Within r2SCAN+rVV10, the etch step (*Si)SiF3 + H(g) → *Si• + SiHF3(g) (H• breaking the last Si-Si back bond; once the site has reacted with 2 F2) on Si(111), with one F on each top Si atom (1.15 nm² cell) (remark: an adsorbed atom starts beneath the surface) is found to have a zero-point correction to the adsorption energy before reaction of 0.03 eV and a zero-point correction to the reaction energy (from the separated reactants to the separated products) of 0.20 eV.